Computed values

intermetallic Sr$_2$In$_3$Bi$_2$ (C2/m), (110) facet, film thickness 14.2 Å; DFT (PBEsol); electron work function: 3.24 eV
hafnium molybdenum germanide HfMoGe (Pnma), (001) facet, film thickness 8.3 Å; DFT (r2SCAN); electron work function: 4.36 eV
intermetallic SrRh$_2$Ga$_2$ (P4/nmm), (100) facet, film thickness 8.7 Å; HLE17; electron work function: 3.98 eV
Ti2In5 (P4/mbm), (100) surface, 9.9 Å film; DFT (r2SCAN); electron work function: 3.88 eV
intermetallic RhPt$_3$In, slab model of the (001) surface, film thickness ca. 8 Å, Miller indices {110} referred to the underlying tetragonal lattice; DFT (r2SCAN); electron work function: 5.07 eV
iridium telluride IrTe$_5$ (C2/m), (010) facet, film thickness 6.1 Å; r2SCAN+SOC; electron work function: 4.86 eV
intermetallic RhPd$_4$Zn$_5$ (P4/mmm), (101) facet, film thickness 11.9 Å; DFT (PBEsol); electron work function: 4.36 eV
intermetallic TaAl (P6$_3$/mmc), (11-20) facet, film thickness 8.7 Å; r2SCAN+SOC; electron work function: 3.73 eV
Cl$_2$O$_2$Os, I$_{\mathrm{Cl}}$ in a sheet, sublattice concentration 1/8; DFT (PBEsol) (remark: doubtful); electron work function: 6.85 eV
BaSr2Cu, (11-20) film, about 9 Å thick (on the ordered crystal's own axes); hybrid DFT (HSE06) (remark: doubtful: this k-mesh is coarse for a metal); electron work function: 2.41 eV
intermetallic Ag$_4$Cu (P4/mmm), (110) facet, film thickness 4.0 Å; r2SCAN+D3(BJ); electron work function: 4.24 eV
aluminum silicide Al$_5$Si (P-62m), (10-10) facet, film thickness 8.4 Å; DFT (r2SCAN); electron work function: 4.25 eV
intermetallic Ba$_2$Zn, slab model of the (110) surface, approximately 12 Å thick, with Ca on the outermost Ba sites; DFT (r2SCAN); electron work function: 2.95 eV
intermetallic Au$_3$Sn$_2$ (Fdd2), (010) facet, film thickness 10.4 Å; DFT-LDA; electron work function: 4.56 eV
intermetallic PdAu$_6$In$_2$ (C2/m), (010) facet, film thickness 4.1 Å; hybrid DFT (HSE06) (remark: doubtful: the cells may differ in a second way, such as a distortion that only some of them made, so their differences needn't come from the stated change); electron work function: 4.39 eV
hcp Ni (P6$_3$/mmc), (10-11) facet, film thickness 7.5 Å; TASK; electron work function: 4.52 eV [experiment: Ni (Fm-3m): work function = 5.35 eV]
indium telluride In$_2$Te (Cmcm), (010) facet, film thickness 12.9 Å; DFT (PBEsol); electron work function: 4.42 eV
HfSeTe (P2$_1$/m), two-dimensional (2D) nanosheet, layer count 1; DFT-LDA; electron work function: 5.10 eV
SrY4Se5 (C2/m), (100) surface, 11.8 Å film; hybrid DFT (HSE06); electron work function: 3.18 eV
magnesium yttrium sulfide MgY$_2$S$_3$ (I4/mmm), (001) facet, film thickness 8.2 Å; DFT (r2SCAN); electron work function: 2.00 eV
scandium indium oxide Sc$_4$In$_2$O (I4/mmm), (001) facet, film thickness 15.1 Å; v2-sregTM; electron work function: 3.64 eV
hafnium tin sulfide HfSnS$_2$ (R-3m), (11-20) facet, film thickness 13.9 Å; DFT (r2SCAN); electron work function: 4.26 eV
intermetallic BaPdAgZn, slab model of the (11-20) surface, approximately 9 Å thick, with Cu on the outermost Ag sites; DFT (PBEsol); electron work function: 3.20 eV
lithium palladium hydride LiPdH (P4/mmm), (110) facet, film thickness 9.7 Å; WC (remark: doubtful); electron work function: 3.05 eV
intermetallic Ta$_2$VMo$_3$ (P4/mmm), (101) facet, film thickness 9.0 Å; DFT (r2SCAN); electron work function: 3.75 eV
HfTiCu (P4/nmm), (110) surface, 8.6 Å film; DFT-LDA; electron work function: 3.64 eV
CrPtNi3 (C2/m), (010) surface, 5.4 Å film; DFT (r2SCAN); electron work function: 4.86 eV
intermetallic Ti$_4$Nb$_3$Pt$_2$, slab model of the (10-10) surface, ~8 Å thick, indexed on the ordered crystal's axes, outermost Pt replaced by Ni; hybrid DFT (HSE06) (remark: doubtful); electron work function: 3.76 eV
intermetallic RuNi$_2$Cu$_2$ (R-3m), (10-11) facet, film thickness 8.8 Å; DFT (r2SCAN); electron work function: 4.69 eV
intermetallic AuAg$_2$In (I4/mmm), (100) facet, film thickness 8.2 Å; DFT-LDA; electron work function: 4.74 eV
intermetallic Ru$_2$PtNi (R3m), (11-20) facet, film thickness 5.3 Å; DFT (PBEsol); electron work function: 4.83 eV
intermetallic Rh$_2$Co$_5$ (R-3m), (11-20) facet, film thickness 5.1 Å; DFT (PBEsol); electron work function: 4.57 eV